Calculated properties

r²SCAN+rVV10 gives a freestanding (001)-oriented tetragonal HfO2 (P42/nmc) thin film with a thickness of 2 cation layers (hkl in the 3.6 × 3.6 × 5.2 Å cell setting, 2 H2O/25 Å² adsorbed on each face) (remark: not checked against measurements) a relative energy of the parent bulk polymorph, referenced to bulk monoclinic P21/c of 127.8 meV per cation. r²SCAN on r²SCAN+rVV10 geometries gives a free-standing Hf0.5Zr0.5O2 slab (parent phase: polar orthorhombic Pca21, orientation: (101), cation layers: 8) (polar axis c, Hf and Zr in alternate planes, with 1 × (O²⁻ added on the positive face and O²⁻ taken off on the negative face) per 37 Å² cell) (remark: not checked against measurements) a relative energy of the parent bulk polymorph, referenced to bulk monoclinic P21/c of 54.6 meV per cation. PBEsol on r²SCAN+rVV10 geometries predicts that a free-standing (100) film of 8 cation layers cut from non-polar orthorhombic (Pbcn) ZrO2 (indexed on a 5.0 × 5.6 × 5.2 Å cell, bare) (remark: not checked against measurements) has a relative energy of the parent bulk polymorph, referenced to bulk monoclinic P21/c of 159.5 meV per cation.